{"compound": "Mg3Sb2", "space_group": "P-3m1", "system": "(01-11) surface, ending in Sb over Mg, from the bulk band edges", "method": "HSE06 hybrid DFT", "E_vac − E_CBM [eV]": 4.6, "measured": "Mg3Sb2 (P-3m1): electron affinity 3 eV"}
{"compound": "NiPtF2", "space_group": "R-3m", "system": "(01-111) surface, ending in Pt over F", "method": "r2SCAN+rVV10", "work function φ [eV]": 5.3}